First-principles data

GGA-PBE predicts that a neutral missing Se atom (v_{Se}) (site 3 of 4) in Cd4ZnSe4Te in Cm (30-atom cell) has a mean outward displacement of first-shell atoms from the defect site of -0.301 Å and a largest atomic shift in the host crystal of 0.670 Å.